{"formula": "HgZnO2", "sg": "R-3m", "case": "bands: hse06, direction: slowest, kelvin: 600, field: 100, length: 50", "xc": "ensemble Monte Carlo (on r2SCAN's valleys corrected by HSE06)", "remark": "with imaginary phonons left out", "electron mobility along the field by Monte Carlo at 600 K, in the slowest direction [cm²/(V s)]": 39}
{"formula": "ilmenite NaBiO3", "sg": "R-3, No. 148", "xc": "HSE06", "calculated E_g^dir [eV]": 2.87, "density [g cm⁻³]": 6.47, "energy relative to competing phases [meV/atom]": -7, "measured": "density = 6.5 g/cm³ (given as relative density)"}
{"formula": "LaAs2", "sg": "P21/c, No. 14", "xc": "r2SCAN+rVV10", "shear modulus μ [GPa]": 42, "elastic modulus [GPa]": 104}
{"formula": "RbLiZn3O4", "sg": "Cm", "case": "carriers: holes", "xc": "HSE06 with spin-orbit coupling where it matters, at 300 K", "hole density-of-states effective mass (HSE06) [m_0]": 2.66}